First-principles data

Crystal; Space group; Case; Method; PBE0 band gap with 20% exact exchange [eV]
Rb3K5Nb8N16; P-1; share: 20; PBE0 with 20% exact exchange; 3.46